DFT results

| compound | symmetry | method | result |
|---|---|---|---|
| Al₂CaGa₂ | I4/mmm | DFT-r2SCAN | formation energy -0.41 eV/atom |
| RhZr | Cmcm | DFT-r2SCAN | bulk modulus 173 GPa |
| ZnAlBS4 | I-4 | DFT-r2SCAN | volume 18.7 Å³/atom |
| AuRbSn₃ | I4mm | DFT-r2SCAN | magnetic moment 0.00 μB/atom |
| Al₂Cu₂SeTe₃ | C2 | the study of doping limits (r²SCAN, against HSE06's band edges) | n-type doping limit below the conduction-band bottom 1.116 eV; p-type doping limit above the valence-band top -0.21 eV |
| Ag₅InMg₄ | R-3m | DFT-r2SCAN | bulk modulus 74 GPa |
| CuLaMg₄ | P-62m | DFT-r2SCAN | shear modulus 19 GPa; Young's modulus 51 GPa |
| AlC₂Nb₃ | P6₃/mmc | r²SCAN+rVV10 | bulk modulus 217 GPa |